- lithium gold sulfide (Li$_{3}$AuS$_{2}$) (#72): r2SCAN+rVV10 static ε$_{r}$ 9
- ScTaO4 (I41md): DFT-PBEsol static ε$_{r}$ 41
- ordered PbBr$_{0.5}$Cl$_{1.5}$ (#11): r2SCAN+rVV10 static ε$_{r}$ 37
- calcium magnesium zirconium nitride (CaMgZr$_{2}$N$_{4}$) (#10): DFT-r2SCAN static ε$_{r}$ 76
- rubidium bromide (RbBr$_{2}$) (#139): r2SCAN+rVV10 static ε$_{r}$ 11
- rubidium lutetium double phosphate (#164): DFT-r2SCAN static ε$_{r}$ 11
- Ca2SbO3(OH)3 (P63cm): DFT-r2SCAN static ε$_{r}$ 7
- magnesium antimonide (#164): r2SCAN+rVV10 static ε$_{r}$ 25